First-principles data

Ti₂Mg₂CaO₇ (space group Cmc2₁, no. 36)
functional: r2SCAN
magnitude of CQ(Mg): 6.69 MHz
max. NQR freq. (Mg): 1.86 MHz
zz component of the Ti electric-field-gradient tensor in its principal axis system: -2.02 ×10²¹ V/m²
asymmetry parameter of the electric field gradient at Ti: 0.47
magnitude of CQ(Ti): 12.1 MHz
max. NQR freq. (Ti): 2.53 MHz

PdBrCl (space group P2₁/c, no. 14)
functional: r2SCAN+rVV10
magnitude of CQ(Cl): 37.5 MHz
max. NQR freq. (Cl): 19.7 MHz

MgInRhO4 (space group P4122)
functional: r2SCAN
magnitude of CQ(In): 59.7 MHz
max. NQR freq. (In): 9.81 MHz
zz component of the Rh electric-field-gradient tensor in its principal axis system: -0.73 ×10²¹ V/m²
asymmetry parameter of the electric field gradient at Rh: 0.52

MnCuTl₂S₄ (space group Fddd, no. 70)
functional: r2SCAN
magnitude of CQ(S): 8.78 MHz
max. NQR freq. (S): 5.03 MHz